{"formula": "a-Si₃N₄ with an areal density of 4.3 per nm² for NH₂ and 4.3 per nm² for NH", "case": "reaction [C4H11O3Si]* + Mo(CO)6 → [C4H11O3Si]Mo(CO)5* + CO at a full inhibitor layer of butyltrihydroxysilane (bound by Si(nBu)(OH)3 + NH2* → SiC4H11O3* + NH3; 3.4 per nm²), less one molecule per cell,, supercell area 1.16 nm², p_gas = 10 Pa", "xc": "transition-state theory on rev-vdW-DF2//r2SCAN+rVV10", "remark": "not checked against measurements; an unconfirmed saddle; its edge-sharing tetrahedra may be unusually reactive; one patch of a glass that a learned potential made; the reference layer relaxed to a lower form; the separated products may be too high; the slab has a lower form; with estimated vibrations", "log10(r_net / s⁻¹) per site at 150 °C, competing reactions neglected": -10.3, "log10(r_net / s⁻¹) per site at 250 °C, competing reactions neglected": -8.5, "log10(r_net / s⁻¹) per site at 350 °C, competing reactions neglected": -7.3}
{"formula": "the reaction Ta((CH3)3CN)(N(CH3)2)3(g) + 3 SiH2Cl2(g) → TaSi2(s) + CH3C(CH2)CH3(g) + 2 CH3NCH2(g) + SiCl2(g) + 2 HCN(g) + 9/2 H2(g) + 4 HCl(g)", "xc": "ωB97M(2) with measured sublimation enthalpies and rev-vdW-DF2's formation energy of the solid", "remark": "the same calculation in ωB97M-V missed its lab check", "change in enthalpy on reaction, ΔH, at 298 K [eV]": 10.21}
{"formula": "HfF4 adsorbed on bare Mo(110)", "case": "coverage 0.89 per nm², intact", "xc": "r2SCAN+rVV10", "remark": "this method missed its lab check", "adsorption energy E_ads (negative = exothermic) [eV]": -2.01}
{"formula": "SiCl₄ adsorbed on the clean m-HfO₂(-111) surface", "case": "associative (non-dissociative) adsorption at 0.76 nm⁻²", "xc": "RPBE-D3//r2SCAN+rVV10", "remark": "not checked against measurements; at best metastable, as a reacted form is lower in r2SCAN+rVV10", "adsorption energy E_ads (negative = exothermic) [eV]": -1.17}
{"formula": "reaction InHBr(g) → InH(g) + Br(g)", "xc": "ωB97M-V//ωB97X-D3(BJ)", "remark": "not checked against measurements", "bond dissociation energy D_0 [eV]": 2.14}
{"formula": "bare W(110) slab", "case": "bis(cyclopentadienyl)dimethylhafnium adsorbed on a full inhibitor layer of trimethoxy(propyl)silane (bound by Si(nPr)(OMe)3 → SiC5H13O2* + CH2O* + ½ H2; 2.0 per nm²), supercell area 1.48 nm², p_gas = 10 Pa", "xc": "transition-state theory on rev-vdW-DF2//r2SCAN+rVV10", "remark": "not checked against measurements; with estimated vibrations", "log10(equilibrium coverage) of the molecularly adsorbed species at 250 °C, as a fraction of sites and with reactions neglected": -7.9}
{"formula": "Ag2 Al7 Ca3", "sg": "R-3m", "case": "crystal structure from r2SCAN", "xc": "r2SCAN meta-GGA", "areal ballistic conductance for transport normal to the (0001) plane [×10¹⁵ S/m²]": 0.322, "areal ballistic conductance for transport normal to the (10-10) plane [×10¹⁵ S/m²]": 0.510, "areal ballistic conductance for transport normal to the (11-20) plane [×10¹⁵ S/m²]": 0.524, "areal ballistic conductance for transport normal to the (10-11) plane [×10¹⁵ S/m²]": 0.505}
{"formula": "CH₂C(C)C(C)CH adsorbate on Ru(10-11)", "xc": "optB88-vdW//rev-vdW-DF2", "remark": "the same calculation in rev-vdW-DF2 missed its lab check", "formation energy referenced to gas-phase CH₄ and H₂ [eV]": 5.77}